Compound  Space group  Theory  Result
Ta5W4  I4/mmm  DFT-r2SCAN  permittivity at 633 nm (ε1) 0.74
Ba4Nb3O10  I4/mmm  DFT-r2SCAN  permittivity at 633 nm (ε1) -0.07; permittivity at 633 nm (ε2) 0.38
CeMgPd  P-62m  DFT-r2SCAN  permittivity at 633 nm (ε1) -8.0; permittivity at 633 nm (ε2) 14